Ca3Pd7Ga4 in C2/m, No. 12 / r2SCAN / interband ε2 (0.5 eV): 91 / interband ε2 (0.75 eV): 60 / interband ε2 (1 eV): 42 / interband ε2 (1.25 eV): 30 / interband ε2 (1.5 eV): 22 / interband ε2 (2 eV): 15
Pt7SnSi2 in I4/mmm, No. 139 / r2SCAN / interband ε2 (3 eV): 15 / interband ε2 (5 eV): 7.7
SmRuAsO in P4/nmm, No. 129 / r2SCAN / interband ε2 (3 eV): 10 / interband ε2 (5 eV): 5.4
Cu3SeS in Ama2, No. 40 / r2SCAN / interband ε2 (3 eV): 2.9 / interband ε2 (5 eV): 6.4
HfCuGa2 in P4/mmm, No. 123 / r2SCAN / interband ε2 (0.5 eV): 20 / interband ε2 (0.75 eV): 20 / interband ε2 (1 eV): 20 / interband ε2 (1.25 eV): 20 / interband ε2 (1.5 eV): 18 / interband ε2 (2 eV): 19
TbMgCo4 in F-43m, No. 216 / r2SCAN / interband ε2 (0.5 eV): 56 / interband ε2 (0.75 eV): 55 / interband ε2 (1 eV): 53 / interband ε2 (1.25 eV): 41 / interband ε2 (1.5 eV): 33 / interband ε2 (2 eV): 19
Sr2Au4Ge3Sb in P-4m2 / r2SCAN / interband ε2 (3 eV): 12 / interband ε2 (5 eV): 6.9
NaEuB12 in Fm-3m / r2SCAN / interband ε2 (3 eV): 5.7 / interband ε2 (5 eV): 6.7
Sc2ZrNbN4 in P2/m, No. 10 / r2SCAN / interband ε2 (3 eV): 2.7 / interband ε2 (5 eV): 5.4
Ti4Rh5Al in P4/mmm, No. 123 / r2SCAN / interband ε2 (0.5 eV): 76 / interband ε2 (0.75 eV): 35 / interband ε2 (1 eV): 26 / interband ε2 (1.25 eV): 27 / interband ε2 (1.5 eV): 28 / interband ε2 (2 eV): 19
VFe6Co in P4/mmm, No. 123 / r2SCAN / interband ε2 (3 eV): 19 / interband ε2 (5 eV): 6.7
Hf2TiPt in P4/mmm, No. 123 / r2SCAN / interband ε2 (3 eV): 9.2 / interband ε2 (5 eV): 11
Mg3AuGa3Ge2 in P-62m, No. 189 / r2SCAN / interband ε2 (3 eV): 26 / interband ε2 (5 eV): 5.5
Ta4C2PS in P-6m2, No. 187 / r2SCAN / interband ε2 (3 eV): 11 / interband ε2 (5 eV): 10
Pd8In2P in P4/mmm, No. 123 / r2SCAN / interband ε2 (0.5 eV): 40 / interband ε2 (0.75 eV): 38 / interband ε2 (1 eV): 51 / interband ε2 (1.25 eV): 50 / interband ε2 (1.5 eV): 34 / interband ε2 (2 eV): 23
Th3P4-type Nd3Se4 / r²SCAN+rVV10 / interband ε2 (3 eV): 6.1 / interband ε2 (5 eV): 10